DFT-r2SCAN predicts that Zn at the Σ17(410)[001] STGB in fcc Cu (1 solute atom per 0.79 nm²) (remark: not checked against measurements) has an energy change on moving the solute from a substitutional site in bulk Cu to the free-surface site where cleavage leaves it of -0.27 eV.